First-principles data

Crystal; Symmetry; System; Functional; Remark; Result
In-Ga-Zn oxide (amorphous, 4:2:3 metal atomic ratio); -; "O atom (neighbours Ga at 1.80 Å (which has 4 O), In at 2.04 Å (5 O), In at 2.29 Å (6 O); 2.56 Å from the defect) at an O vacancy holding one H (charge -1; as H on metal; the missing O was bonded to 3 In; nearest metals In at 1.7 Å, In at 2.1 Å, In at 2.3 Å, Ga at 3.0 Å and Zn at 3.1 Å)"; r²SCAN ΔSCF; "not checked against measurements; a learned potential made the glass; it may ionize in a larger cell; metals trap two of the electrons, and in HSE06 such forms are almost never as stable as charge +1; without the cell's charged background, about 0.2 eV higher per unit of positive charge"; O 1s core-level shift (CLS) from the mean O binding energy in the pristine film -0.25 eV
In-Ga-Zn oxide (amorphous, 4:1:1 metal atomic ratio); -; "Ga atom (bonded to 4 O; 2.60 Å from the defect) at an O vacancy (charge +2; the missing O was bonded to 3 In and 1 Ga; nearest metals In at 2.2 Å, In at 2.4 Å, Ga at 2.6 Å, In at 2.8 Å and In at 3.8 Å)"; r2SCAN; "such values missed their lab check; a learned potential made the glass"; "gallium-71 quadrupolar coupling C_Q 25.9 MHz; electric field gradient asymmetry parameter 0.46"
a-InGaZnO4 with OH coverage of 6.9 nm⁻²; -; "Cl atom (bonded to Mo, and to Ga of the surface; accepting an H bond from O) of intact adsorbed MoO2Cl2, coverage 0.86 per nm²"; HSE06 ΔSCF on r²SCAN+rVV10 geometries; "its lab check passed, but had no case like this; one small patch, and a learned potential made the glass; the surface is metastable, as it has a lower form; partly dissociated, with a bond stretched by over 18%; at best metastable, as a reacted form is lower; a bond of the surface opens"; chlorine 2p3/2 ionisation energy referred to the adsorbate-free surface's vacuum level after calibration against a single measured line 203.69 eV
Ir(111), with a quarter layer of O in fcc hollows (2×2); -; "C atom (in C3H5O; bonded to 2 H and 2 C) of reacted EtCOOH (split into C3H5O (on Ir and O) and OH (on Ir)), coverage 0.98 per nm²"; r²SCAN ΔSCF on r²SCAN+rVV10 geometries; "its lab check passed, but had no case like this; other products may be lower"; C 1s binding energy (referenced to the Fermi level, calibrated to one measured line) 284.61 eV
aluminium (Al); Fm-3m; cleavage fracture on a (111) plane decorated with Ge_Al substitutional defects, 3.63 Ge per nm² or 1 per 4 primitive cells of the plane, neutral cell, cut between atomic planes 2.30 Å apart, with Ge on the relaxed surface after cleaving; r2SCAN; -; WF (of the face with Ge) 4.1 eV
SiO2 on the polar planes of SiC (4H polytype); -; "O atom (bonded to 1 C at 1.48 Å and 1 Si at 1.69 Å with an angle of 120°; 5.1 Å from the defect's centre; 0.6 Å into the amorphous SiO2 from the interface at the C face (000-1) of 4H-SiC) at an O vacancy (charge 0; 1.7 Å into the amorphous SiO2 from the interface at the C face (000-1) of 4H-SiC) in a stack"; PBEsol ΔSCF on HSE06 geometries; "atoms' shifts narrowly missed their lab check; one small model of the interface"; "O 1s core-level shift relative to the same atom in the defect-free structure -0.01 eV; initial-state component of the O 1s CLS vs. the same atom in the defect-free cell -0.01 eV; screening part of the defect-induced O 1s core-level shift (same atom, with vs. without the defect) 0.00 eV"
the gas-phase dissociative ionization e⁻ + TaF5(NCMe) → TaF4(NCMe)⁺ + F + 2 e⁻; -; NCMe: acetonitrile; B2GP-PLYP-D3(BJ)//ωB97X-D3(BJ); not checked against measurements; thermodynamic energy threshold E_thr at 0 K 12.29 eV
Y2Ni12As7; P-6; r2SCAN structure; r²SCAN + Boltzmann transport with a constant mean free path; not checked against measurements; "transverse ordinary magnetoresistance Δρ/ρ0 (three-axis mean, B × mean free path = 100 T·nm) 2.2 %; transverse ordinary magnetoresistance Δρ/ρ0 (three-axis mean, B × mean free path = 1000 T·nm) 75 %; orbital Δρ∥/ρ0 averaged over three axes at Bℓ = 100 T·nm 1.0 %; orbital Δρ∥/ρ0 averaged over three axes at Bℓ = 1000 T·nm 22 %"
uncovered (111) face of CoSi2 with a terminal silicon–cobalt–silicon trilayer; -; Al atom (bonded to 2 C and Cl, and to Co of the surface) of intact adsorbed AlMe2Cl, coverage 0.91 per nm²; PBEsol ΔSCF on r²SCAN+rVV10 geometries; "not checked against measurements; at best metastable, as a reacted form is lower"; chemical shift of the aluminum 2p3/2 binding energy relative to aluminum bound to 2 C and Cl in vapour-phase dimethylaluminium chloride, after adding the work function that the surface has before adsorption -2.67 eV
monoclinic hafnium dioxide; -; substitutional lithium impurity at the hafnium site, net spin 0 μB at charge -1 and 1 μB at charge -2, in a metastable form at charge -2; HSE06 + one-dimensional multiphonon theory; "one charge is never the lowest (negative U); the carrier changes its orbital on the way; one vibration describes it poorly; from an extrapolated curve; such values missed their lab check badly, and real capture can be far faster"; "direct MPE electron capture cross section at 300 K (initial charge -1) 1.2e-18 cm²; direct MPE electron capture cross section at 150 K (initial charge -1) 3e-19 cm²; direct MPE electron capture cross section at 450 K (initial charge -1) 2.4e-18 cm²; direct multiphonon rate coefficient for electron capture at T = 300 K into the defect with initial charge q = -1 1.2e-11 cm³/s; Eσ for electron capture near 300 K, initial charge state q = -1 0.05 eV"
oxygen vacancy (V_O) in amorphous indium gallium zinc oxide with In:Ga:Zn = 3:2:1; -; -; HSE06 (relaxed in HSE06) + transition-state theory with r²SCAN prefactors; "a learned potential made the glass; not checked against measurements"; standard deviation among samples of the activation energy of the defect diffusivity D, charge +2, 100 to 400 °C 0.18 eV
In-Ga-Zn oxide (amorphous, 1:1:2 metal atomic ratio); -; O atom (bonded to 1 In, 1 Ga and 2 Zn at 1.88 to 2.31 Å), defect-free, quenched sample 6; LAK on r²SCAN geometries; "such values missed their lab check; a learned potential made the glass; the sign means little, as η is near 1"; ¹⁷O quadrupolar coupling constant C_Q -1.70 MHz
wurtzite Al0.67Sc0.33N(0001) film sandwiched between two Pt(111) electrodes under short-circuit boundary conditions; -; 8 cation planes thick, ordered alloy with zigzag chains of the rarer cation, fcc Pt strained to fit the film, abrupt single-domain model, with 1/3 N added for each outermost cation at its top interface, polarized away from the top interface; r²SCAN+rVV10; not checked against measurements; "polarization along the film normal for the mid-film geometry at zero electric field, with respect to the layered hexagonal structure 105.8 μC/cm2; electric displacement field at the center of the film 105.4 μC/cm2; εzz at the film center (relative to bulk at the same in-plane lattice) 0.0 %; bulk ⟨Δz⟩ (mean out-of-plane polar cation–anion offset) 0.50 Å"
In-Ga-Zn oxide (amorphous, 5:1:6 metal atomic ratio); -; "O atom (bonded to 4 In; 2.71 Å from the defect) at interstitial H (charge -1; as H on metal; nearest metals Zn at 1.7 Å, Zn at 1.8 Å, In at 2.6 Å, In at 2.9 Å and Ga at 3.0 Å)"; r2SCAN; "such values missed their lab check; a learned potential made the glass; usually not the lowest form at this charge"; "¹⁷O quadrupolar coupling constant C_Q 3.58 MHz; electric field gradient asymmetry parameter 0.14"
Si4O5N2 on Si(001); -; "Si atom (bonded to 2 O at 1.62 to 1.63 Å, 1 N at 1.72 Å and 1 S at 2.12 Å; bonded to the added S; 5.2 Å into the amorphous Si4O5N2 from the interface) at an N dangling bond (backed by two Si) with S in place of the N (charge 0; 4.8 Å into the amorphous Si4O5N2 from the interface) in a stack"; r²SCAN ΔSCF on HSE06 geometries; "atoms' shifts narrowly missed their lab check; one small model of the interface; the frozen core made Si's shifts 12% too large in test molecules; includes this model's interface dipole"; Si 2p core-level shift relative to the mean binding energy inside defect-free Si 3.44 eV
In-Ga-Zn oxide (amorphous, 2:1:1 metal atomic ratio); -; "O atom (neighbours Zn at 1.94 Å (which has 4 O), Zn at 1.97 Å (4 O), In at 2.19 Å (5 O), In at 2.32 Å (6 O); 2.53 Å from the defect) at an O vacancy holding two H (charge +1; as two H on metals; the missing O was bonded to 1 In, 1 Ga and 2 Zn; nearest metals In at 1.8 Å, Zn at 2.2 Å, Zn at 2.2 Å, Ga at 2.3 Å and Zn at 3.5 Å)"; HSE06 on r²SCAN geometries; "a learned potential made the glass; the structure isn't a minimum in HSE06; this form is never the stable one in HSE06"; "local s spin magnetization inside the PAW sphere 0.004 electrons; p-orbital spin population in the atom's PAW sphere 0.129 electrons"
amorphous In-Ga-Zn oxide (In:Ga:Zn = 1:3:6); -; Ga atom (bonded to 4 O at 1.82 to 1.86 Å), defect-free, quenched sample 2; LAK on r²SCAN geometries; "such values missed their lab check; a learned potential made the glass"; gallium-71 quadrupolar coupling C_Q 11.6 MHz
(110)-twinned MnP-type NiSi with Ni replaced by Mo at the twin boundary; -; 2.94 solute atoms per nm²; r2SCAN; -; "shortest Mo–Si interatomic distance 2.40 Å; shortest Mo–Ni interatomic distance 2.57 Å; Bader-analysis charge state of the molybdenum solute (negative = electrons gained) 0.24 e; GB expansion along the plane normal, referenced to the clean GB 0.15 Å"
surface reaction AlH2* + CoCl2* ⟶ AlH2Cl* + CoCl* on the Al/Co-terminated CoAl(110) slab; -; -; harmonic transition-state theory on r²SCAN+rVV10//rev-vdW-DF2; "the same calculation in rev-vdW-DF2 missed its lab check on barriers; the energy of spin polarization is rev-vdW-DF2's; may be too high, as its change with spin is borrowed; the saddle is only one stage's, and another may be higher; DFT didn't follow the whole path; the slab's lower magnetic state isn't used"; "log10 of the forward rate constant in s⁻¹ at 200 °C, per site at unit coverages 9.6; log10 of the forward rate constant in s⁻¹ at 300 °C, per site at unit coverages 10.1; log10 of the forward rate constant in s⁻¹ at 400 °C, per site at unit coverages 10.5"
hydrogen-terminated Si(001)-2×1 surface with SB steps in the non-rebonded configuration; -; "reaction SnCl4(g) + H* → SnCl3* + HCl(g) (exchange with a surface group; the two bonds swap partners) at a surface Si atom at a step's edge, 4.73 nm² cell"; transition-state theory on RPBE//r²SCAN+rVV10; not checked against measurements; "log10 of the number of barrier crossings per second per free site from the gas at 1 Torr, 400 °C -16.4; log10 of the number of barrier crossings per second per free site from the gas at 1 Torr, 600 °C -12.0; log10 of the number of barrier crossings per second per free site from the gas at 1 Torr, 800 °C -9.3; log10 of the number of barrier crossings per second per free site from the gas at 1 Torr, 1000 °C -7.3"
O2 molecule at an interstitial site in amorphous InGaZnO with an In:Ga:Zn ratio of 2:1:3; -; at a site beside a void where it rests at charge 0 as a triplet O2 molecule, with O bonded to no metal, and O bonded to Zn at 2.19 Å, Fermi level at the conduction band minimum, against O2 gas; HISS; "a learned potential made the glass; not checked against measurements, and a related check on crystals missed; without dispersion; one site in one model"; "defect formation energy, q = 0 1.33 eV; defect formation energy, q = -1 -0.07 eV; defect formation energy, q = -2 -1.01 eV"
4H-SiC; P63mc; Cd on Si's site, on the hexagonal site of Si, net spin 2 μB at charge 0 and 1 μB at charge -1; HSE06; such energies were too low in their lab check; "vertical luminescence energy for conduction-band electron capture, initial defect charge 0 1.90 eV; vertical electron photoionization energy of the defect in charge state -1 2.49 eV; vertical emission energy for radiative hole capture at charge state -1 0.65 eV; optical ionization energy (vertical) for hole detrapping from charge 0 1.24 eV"
2H-molybdenum(IV) sulfide; P63/mmc; fluorine interstitial defect, with the pure elements as reservoirs; HSE06; "a lower state may be missing; not checked against measurements"; "ΔHf (EF = E_VBM + Eg/2) -0.50 eV; preferred defect charge q with the electron chemical potential at mid-gap -1 e; charge-state +1 formation energy (EF at the VB maximum) -0.27 eV; charge-state -1 formation energy (EF at the VB maximum) 0.23 eV"
bare copper(111); -; "reaction [C2H3O2]* + MoO2Cl2 → Cl* + [C2H3O2]MoO2Cl* at a full inhibitor layer of acetic acid (bound by AcOH → C2H3O2* + ½ H2; 6.7 per nm²), 1.48 nm² cell"; rev-vdW-DF2//r²SCAN+rVV10; not checked against measurements; energy of the adsorbed products relative to the separated reactants -0.37 eV
Si–Ge oxidation reaction between HO2⁻ and the SiF3–GeH3 molecular cluster model of SiGe in aqueous solution; -; 3 further explicit waters, etchant at 1 mol/L, multistep oxidation; ωB97M-V/SMD//B3LYP-D4; "this method missed its lab check; ωB97M-V's barriers for Ge and SiGe are far above those from measured etch rates"; "ΔG‡ component at 25 °C from the electronic energy in vacuum 29.0 kJ/mol; continuum solvation correction ΔΔG_solv to the free-energy barrier at 25 °C 19.6 kJ/mol; ZPE correction to the activation free energy at 25 °C -5.7 kJ/mol; thermal enthalpy term ΔH‡_therm of the Gibbs energy of activation at 25 °C -0.1 kJ/mol; contribution of the entropy of activation to ΔG‡ at 25 °C (−TΔS‡) 0.6 kJ/mol"
the gas-phase dissociative ionization e⁻ + NEt2 → NEt + C2H5⁺ + 2 e⁻; -; parent molecule: diethylaminyl radical; r²SCAN-D4//ωB97X-D3(BJ); not checked against measurements; thermodynamic energy threshold E_thr at 0 K 11.21 eV
amorphous Al2O3 with 7.2×10¹⁴ OH/cm²; -; "reaction [C5HF6O2]* + MoCl5 → Cl* + [C5HF6O2]MoCl4* at a full inhibitor layer of hexafluoroacetylacetone (enol) (bound by Hhfac + OH* → C5HO2F6* + H2O; 2.7 per nm²), 1.11 nm² cell"; r²SCAN+rVV10; "not checked against measurements; from a constrained structure, not a true saddle; one patch of a glass that a learned potential made; the slab has a lower form"; "ETS relative to the separated reactants 3.03 eV; activation energy from the adsorbed state 3.52 eV"
neutral I atom interacting with a neutral Hf atom in vacuum; -; lowest electronic state found, relative to the separate atoms; scalar-relativistic r²SCAN; not checked against measurements; "E_int at R = 0.9 Å 460.6 eV; E_int at R = 1 Å 296.7 eV"
NH3 on SH/H-terminated Ge(100)-(2×1), one of each per dimer, with the SH groups all on one side of the dimer row; -; coverage 0.78 per nm², intact; rev-vdW-DF2//r²SCAN+rVV10; not checked against measurements; E_ads (negative for stable adsorption) -0.40 eV
the reaction CH2N* → HCN* + H* on Si/Ti-terminated C54-TiSi2(131) (axes a < b < c); -; -; harmonic transition-state theory on RPBE//rev-vdW-DF2; -; "base-10 logarithm of the forward reaction rate constant in s⁻¹ at 200 °C 0.9; base-10 logarithm of the forward reaction rate constant in s⁻¹ at 300 °C 3.0; base-10 logarithm of the forward reaction rate constant in s⁻¹ at 400 °C 4.5"
rutile SnO2; P42/mnm; Fe on Sn's site, charge -1, spin 5/2, about D2h symmetry; r²SCAN on HSE06 geometries; -; "total spin population on the Fe atoms 4.23 electrons; total spin population on the O atoms 0.73 electrons; total spin population on the Sn atoms 0.04 electrons"
gaseous ZnCl2(C2H4)⁺; -; doublet, in loosely held pieces, cation of: dichloro(ethylene)zinc; ωB97X-D3(BJ); DFT may falsely share the charge between the ion's pieces; "Hirshfeld charge of the zinc atom 0.64 e; minimum Hirshfeld charge on a single Cl atom -0.19 e; most positive Hirshfeld charge on a single Cl atom -0.02 e; integrated spin density on the Zn atom (Hirshfeld partitioning) 0.02; minimum Hirshfeld spin population on any Cl atom 0.00; max. Hirshfeld spin on any one Cl atom 0.25"